First-principles data

Ta2WMo2Si3 [C2/c], Hf substituting for Ta, 1 in 8; r²SCAN; lattice constant a 11.02 Å; b-axis lattice constant 9.698 Å; unit-cell edge length c 5.036 Å; average bond length at the dopant site (15 nearest neighbors) 2.941 Å; ΔV/V (per-atom volumes) 0.646 %
HfNb$_{3}$WC$_{5}$ [R3m, rhombohedral], zirconium at the tungsten position (ZrW), 1 out of 4; r²SCAN; lattice constant a 3.186 Å; unit-cell edge length c 38.96 Å; average bond length at the dopant site (6 nearest neighbors) 2.266 Å; ΔV/V (per-atom volumes) 1.190 %
η-Ti$_{4}$Cu$_{2}$O; LDA; average DOS within approximately ±0.4 eV of the Fermi level 0.974 states/eV per atom; highest spin moment of any atom 0.000 Bohr magnetons
Cd$_{2}$AlIn$_{3}$O$_{8}$ [R$\bar{3}$m, rhombohedral]; r²SCAN (remark: doubtful); directionally averaged hole effective mass (harmonic mean) 1.484 mₑ